DFT results

ScPdZnGa (space group F-43m) | DFT-r2SCAN | permittivity at 633 nm (ε1): -2.8 | permittivity at 633 nm (ε2): 20
intermetallic Ba₂RhPtIn₄ (space group Amm2, No. 38) | DFT-r2SCAN | permittivity at 633 nm (ε1): -2.4 | permittivity at 633 nm (ε2): 14
intermetallic HfMn₄Al (space group F-43m, No. 216) | DFT-r2SCAN | permittivity at 633 nm (ε1): -8.1 | permittivity at 633 nm (ε2): 29
intermetallic MoPd₂Zn (space group P4/mmm, No. 123) | DFT-r2SCAN | permittivity at 633 nm (ε1): -3.7 | permittivity at 633 nm (ε2): 25
dysprosium gold antimonide Dy₅Au₂Sb (space group I4/mcm, No. 140) | DFT-r2SCAN | permittivity at 633 nm (ε1): -3.4 | permittivity at 633 nm (ε2): 13
platinum arsenide Pt₂As (space group P6₃/mmc, No. 194) | DFT-r2SCAN | permittivity at 633 nm (ε1): -6.3 | permittivity at 633 nm (ε2): 23
intermetallic Ca₄MgGa₂ (space group R-3m, No. 166) | DFT-r2SCAN | permittivity at 633 nm (ε1): -1.8 | permittivity at 633 nm (ε2): 13
Ca3Au2Ga (space group P4/mmm) | DFT-r2SCAN | permittivity at 633 nm (ε1): -7.1 | permittivity at 633 nm (ε2): 4.9
strontium palladium zinc boride Sr₂Pd₆ZnB (space group R-3m, No. 166) | DFT-r2SCAN | permittivity at 633 nm (ε1): -0.71 | permittivity at 633 nm (ε2): 24
intermetallic MgIr₅Al₄ (space group P4/mmm, No. 123) | DFT-r2SCAN | permittivity at 633 nm (ε1): 1.3 | permittivity at 633 nm (ε2): 15
intermetallic MgPdZnIn (space group Pmmm, No. 47) | DFT-r2SCAN | permittivity at 633 nm (ε1): -18 | permittivity at 633 nm (ε2): 15
intermetallic LaZn₂ (space group P-62m, No. 189) | DFT-r2SCAN | permittivity at 633 nm (ε1): -9.9 | permittivity at 633 nm (ε2): 30